Calculated properties

fluorine in-diffusion at Ru(0001), 1.7 F atoms/nm², from its most stable site on the surface to that 2.15 to 4.3 Å deep by BEEF-vdW + harmonic transition-state theory on rescaled rev-vdW-DF2 geometries and vibrations (remark: not checked against measurements) -> lg(k/s⁻¹) at 200 °C -69.6, lg(k/s⁻¹) at 300 °C -55.4, lg(k/s⁻¹) at 400 °C -45.5